DFT results

amorphous gallium-zinc oxide (1:2 Ga:Zn), Zn atom (neighbours O at 1.92, 2.01 and 2.02 Å; H at 1.60 Å; nearest metal Zn at 2.80 Å; 1.6 Å from the defect) at interstitial H (charge -1; as H on metal; nearest metals Zn at 1.6 Å, Zn at 1.7 Å, Ga at 2.7 Å, Zn at 3.0 Å and Ga at 3.5 Å) by r2SCAN ΔSCF (remark: not checked against measurements; a learned potential made the glass; usually not the lowest form at this charge; includes a lasting rearrangement of the glass; without the cell's charged background, about 0.2 eV higher per unit of positive charge) => XPS chemical shift ΔE_b of the Zn 2p level relative to its mean in the defect-free film 0.20 eV
amorphous Al2O3 on amorphous InGaZnO4, Zn atom (bonded to 4 O at 1.96 to 2.02 Å; 2.5 Å from the defect's centre; 3.9 Å into the amorphous InGaZnO4 from the interface) at an O vacancy with added H (charge +3; 1.6 Å into the amorphous InGaZnO4 from the interface) in a stack by r2SCAN ΔSCF on HSE06 geometries (remark: atoms' shifts narrowly missed their lab check; one small model of the interface; includes a wider rearrangement of the stack; an unsure alignment; atoms move off their sites; the passivant doesn't stay bonded at the defect) => E_B − ⟨E_B⟩ for Zn 2p (average taken inside the amorphous InGaZnO₄ without the defect) 1.11 eV
amorphous In-Ga-Zn oxide (In:Ga:Zn = 1:4:1), Zn atom (neighbours O at 1.93, 1.99, 2.14 and 2.32 Å; H at 1.65 Å; nearest metal Zn at 2.65 Å; 1.65 Å from the defect) at interstitial H (charge -1; as H on metal; nearest metals Zn at 1.7 Å, Zn at 1.7 Å, Ga at 2.6 Å, Ga at 3.1 Å and In at 3.3 Å) by r2SCAN ΔSCF (remark: not checked against measurements; a learned potential made the glass; usually not the lowest form at this charge; without the cell's charged background, about 0.2 eV higher per unit of positive charge) => XPS chemical shift ΔE_b of the Zn 2p level relative to its mean in the defect-free film -0.07 eV
amorphous indium-zinc oxide (1:1 In:Zn), metal with a share of the trapped electrons at an O vacancy holding one H (charge -1; with two electrons trapped on metals) by HSE06 ΔSCF on r2SCAN geometries (remark: not checked against measurements; a learned potential made the glass; without the cell's charged background, about 0.2 eV higher per unit of positive charge; most sites may ionize in a larger cell; most sites are probably less stable than at charge +1) => Zn 2p XPS binding-energy shift from the element's average in the defect-free film (mean over 7 Zn-occupied sites) 0.04 eV, lower end of the range of Zn 2p binding-energy shifts ΔE_b at 7 Zn sites (zero at the Zn mean of the film without defects) -0.39 eV, Zn 2p chemical shift with respect to the average Zn 2p binding energy in the defect-free film, highest of 7 sites where that atom is zinc 0.48 eV
amorphous gallium-zinc oxide (2:1 Ga:Zn), Zn atom (with a share of the trapped electrons; neighbours O at 1.96 and 2.08 Å; nearest metal Zn at 2.31 Å; 3.88 Å from the defect) at interstitial H (charge -1; as a hydroxyl; nearest metals Ga at 2.5 Å, Zn at 2.5 Å, Zn at 2.5 Å, Zn at 2.6 Å and Ga at 2.7 Å) by LAK ΔSCF on r2SCAN geometries (remark: not checked against measurements; a learned potential made the glass; metals trap two of the electrons; includes a lasting rearrangement of the glass; without the cell's charged background, about 0.2 eV higher per unit of positive charge) => XPS chemical shift ΔE_b of the Zn 2p level relative to its mean in the defect-free film -0.23 eV
HfO₂ on InGaZn₄O₇ (both amorphous), Zn atom (bonded to 3 O at 1.95 to 2.10 Å and 2 F at 2.07 to 2.17 Å; bonded to the added F; 1.1 Å into the amorphous InGaZn4O7 from the interface) at an O vacancy with added 2 F (charge 0; 1.3 Å into the amorphous InGaZn4O7 from the interface) in a stack by HSE06 ΔSCF (remark: atoms' shifts narrowly missed their lab check; one small model of the interface) => ΔE_B(Zn 2p) relative to the same atom in the defect-free system 0.43 eV
a-InGaZnO₄ obtained at a quenching rate of 3 K ps⁻¹, Zn atom (with a share of the trapped electrons; neighbours O at 1.98, 2.06 and 2.13 Å; nearest metal Ga at 2.44 Å; 1.72 Å from the defect) at an O vacancy holding one H (charge -1; as H on metal; the missing O was bonded to 2 Ga and 2 Zn; nearest metals Ga at 1.6 Å, Zn at 1.7 Å, Zn at 2.0 Å, Ga at 2.5 Å and Zn at 3.4 Å) by HSE06 ΔSCF on r2SCAN geometries (remark: not checked against measurements; a learned potential made the glass; it may ionize in a larger cell; metals trap two of the electrons, and in HSE06 such forms are almost never as stable as charge +1; without the cell's charged background, about 0.2 eV higher per unit of positive charge) => XPS chemical shift ΔE_b of the Zn 2p level relative to its mean in the defect-free film -0.16 eV
In-Ga-Zn oxide (amorphous, 2:1:2 metal atomic ratio), nearest metal to an H on metal at an O vacancy holding one H (charge +1) by r2SCAN ΔSCF (remark: not checked against measurements; a learned potential made the glass; without the cell's charged background, about 0.2 eV higher per unit of positive charge; some sites include a lasting rearrangement of the glass) => Zn 2p XPS binding-energy shift from the element's average in the defect-free film (mean over 8 Zn-occupied sites) 0.40 eV, lower end of the range of Zn 2p binding-energy shifts ΔE_b at 8 Zn sites (zero at the Zn mean of the film without defects) 0.07 eV, Zn 2p chemical shift with respect to the average Zn 2p binding energy in the defect-free film, highest of 8 sites where that atom is zinc 0.68 eV
amorphous gallium-zinc oxide (1:5 Ga:Zn), Zn atom (with a share of the trapped electrons; neighbours O at 1.99, 2.03 and 2.13 Å; nearest metal Ga at 2.47 Å; 2.48 Å from the defect) at interstitial H (charge -1; as a hydroxyl; nearest metals Zn at 2.4 Å, Ga at 2.4 Å, Zn at 2.5 Å, Zn at 2.7 Å and Zn at 2.7 Å) by r2SCAN ΔSCF (remark: not checked against measurements; a learned potential made the glass; metals trap two of the electrons, and in HSE06 such forms are almost never as stable as charge +1; includes a lasting rearrangement of the glass; without the cell's charged background, about 0.2 eV higher per unit of positive charge) => XPS chemical shift ΔE_b of the Zn 2p level relative to its mean in the defect-free film 0.08 eV
amorphous indium-zinc oxide (2:1 In:Zn), Zn atom (neighbours O at 1.92, 1.93, 1.93 and 2.25 Å; nearest metal In at 3.23 Å; 2.86 Å from the defect) at interstitial H (charge +1; as a hydroxyl; nearest metals In at 2.5 Å, In at 2.6 Å, Zn at 2.7 Å, In at 2.8 Å and Zn at 2.9 Å) by r2SCAN ΔSCF (remark: not checked against measurements; a learned potential made the glass; without the cell's charged background, about 0.2 eV higher per unit of positive charge) => XPS chemical shift ΔE_b of the Zn 2p level relative to its mean in the defect-free film 0.12 eV
In-Ga-Zn oxide (amorphous, 5:1:3 metal atomic ratio), Zn atom (neighbours O at 2.01, 2.03, 2.05, 2.08, 2.39 and 2.40 Å; nearest metal In at 3.11 Å; 3.78 Å from the defect) at an O vacancy (charge +2; the missing O was bonded to 2 In and 2 Zn; nearest metals Zn at 1.8 Å, Zn at 2.0 Å, In at 2.4 Å, In at 2.4 Å and Ga at 3.1 Å) by LAK ΔSCF on r2SCAN geometries (remark: not checked against measurements; a learned potential made the glass; includes a lasting rearrangement of the glass; without the cell's charged background, about 0.2 eV higher per unit of positive charge) => XPS chemical shift ΔE_b of the Zn 2p level relative to its mean in the defect-free film -0.03 eV
HfO₂ on In₃GaZn₂O₈ (both amorphous), Zn atom (bonded to 5 O at 1.89 to 2.25 Å; 3.0 Å from the defect's centre; 1.1 Å into the amorphous In3GaZn2O8 from the interface) at an O vacancy with added NH (charge +6; 0.7 Å into the amorphous In3GaZn2O8 from the interface) in a stack by PBEsol ΔSCF on HSE06 geometries (remark: atoms' shifts narrowly missed their lab check; one small model of the interface; includes a wider rearrangement of the stack; atoms move off their sites; the passivant doesn't stay bonded at the defect; a lower structure may be missing) => ΔE_B(Zn 2p) relative to the same atom in the defect-free system 1.36 eV, Zn 2p initial-state shift referenced to the same atom without the defect 1.30 eV, final-state contribution to the Zn 2p core-level shift relative to the same atom without the defect 0.06 eV